Calculated properties

compound & symmetry & system & functional & result \\
\hline
Mo1 Ru5 Si4 & P4/mmm, #123 & - & HSE & DOS within ~0.2 eV of E$_F$ 0.212 states/eV per atom; Voigt–Reuss–Hill shear modulus 104.6 GPa; Young's modulus (Voigt–Reuss–Hill average) 281.1 GPa; C$_{11}$ 574.0 GPa; C$_{12}$ 153.2 GPa; C$_{13}$ 179.1 GPa \\
tetragonal YC$_2$ & I4/mmm, #139 & - & r2SCAN+D3(BJ)+SOC & DOS within ~0.2 eV of E$_F$ 0.240 states/eV per atom; average Fermi velocity 9.718 10⁵ m/s \\
Al3 Ru4 Ta1 & P4/mmm, #123 & - & OFR2 & DOS within ~0.2 eV of E$_F$ 0.522 states/eV per atom \\
Al2 Co2 Ti1 & R3m, #160 & - & r²SCAN & DOS within ~0.2 eV of E$_F$ 0.870 states/eV per atom; electron spin polarization in an energy window around E$_F$ -33.19 %; largest local magnetic moment (spin contribution) 1.070 μ_B \\
Nb4W2Mo3 & P-3m1 & +1% biaxial strain in the (0001) plane & HSE & DOS within ~0.2 eV of E$_F$ 0.454 states/eV per atom \\
Al5 Ru3 Ti1 & Imm2, #44 & at 2.5 GPa & TASK & DOS within ~0.2 eV of E$_F$ 0.365 states/eV per atom \\
C2 N2 Ta1 Zr3 & R-3m, #166 & +2% biaxial strain in the (0001) plane, other dimensions held & r²SCAN & DOS within ~0.2 eV of E$_F$ 0.300 states/eV per atom; strain-induced change in total energy 18.22 meV atom⁻¹; ⟨σ$_∥$⟩ (tension positive) 11.76 GPa \\
Fe2 Ni3 Pt5 & C2/m, #12 & +1% uniaxial strain along [010] & GGA-PBEsol & DOS within ~0.2 eV of E$_F$ 1.035 states/eV per atom; electron spin polarization in an energy window around E$_F$ -36.63 %; largest local magnetic moment (spin contribution) 2.941 μ_B; strain-induced change in total energy 0.531 meV atom⁻¹; σ$_{uniaxial}$ (tensile > 0) 1.393 GPa \\